| Formula | Space group | System | Theory | E_f [eV per atom] | experimental value |
|---|---|---|---|---|---|
| Li2N3Br | #115 | - | PBE | -0.57 | - |
| Ba3PbS (barium lead sulfide) | #167 | - | PBE | -1.13 | - |
| Tl5Se2Br | #140 | - | HSE06+D3 | -0.51 | formation enthalpy = -384.3 kJ/mol (298 K, EMF) |
| Ba3ThPo2O9 | P-3m1 | - | HSE06 | -2.27 | - |
| Cs2TlF5 (cesium thallium fluoride) | #63 | - | r²SCAN | -2.54 | - |
| YScB8 | P4/mbm | - | r²SCAN | -0.59 | - |
| Y-Mn-Ru compound Y2Mn3Ru | #194 | - | r²SCAN | -0.20 | - |
| CuZrSiAs | #129 | - | r2SCAN+rVV10 | -0.70 | - |
| Ba5P4 (barium phosphide) | #64 | - | r2SCAN+rVV10 | -1.29 | - |
| Rb2AgVSe4 (rubidium silver vanadium selenide) | #70 | - | r2SCAN+rVV10 | -1.01 | - |
| NaLi2Mg2F7 (sodium lithium magnesium fluoride) | #139 | - | r²SCAN | -3.44 | - |
| Zr2ScBr2Cl5 | #1 | - | r2SCAN+rVV10 | -2.07 | - |
| NaFe2F6 (sodium iron fluoride) | #102 | - | r2SCAN+U | -2.71 | - |
| Cd2Mg2TeS3 | #26 | - | r2SCAN+rVV10 | -1.11 | - |
| LiAlS2 (lithium aluminum sulfide) | #92 | - | r2SCAN+rVV10 | -1.44 | - |
| Ag5CrCl8 (silver chromium chloride) | #65 | - | r2SCAN+U | -0.84 | - |
| TlVO2F2 | P21/m | - | r2SCAN+rVV10 | -2.47 | - |
| Cu2CoAlS4 (copper cobalt aluminum sulfide) | #115 | - | r²SCAN | -0.68 | - |
| Li5Ni3O8 (lithium nickel oxide) | #13 | - | r²SCAN | -1.63 | - |
| K2CoI4 (potassium cobalt iodide) | #11 | - | r2SCAN+rVV10 | -1.08 | - |
| Ti6GeSb | #200 | - | r²SCAN | -0.43 | - |
| K2NaYP2 | P-4m2 | - | r²SCAN | -0.85 | - |
| Pb2BF7 | #43 | no spin | PBE | -2.55 | - |
| RbTaO3 | Pm-3m | - | r2SCANh | -2.83 | - |